r²SCAN-D4//ωB97X-D3(BJ) predicts that gaseous FeH2(CO) (name: carbonyldihydridoiron) (remark: not checked against measurements) has a VDE (anion) of 2.17 eV.